| formula | space group | functional | result |
|---|---|---|---|
| Rh₁₄NiMn | P4/mmm | DFT (r2SCAN) | volume magnetization μ_0M 0.035 T; P(E_F) -3 % |
| Er₂S₃ | P2₁/m | DFT (r2SCAN) | d_NN(Er–S) 2.63 Å |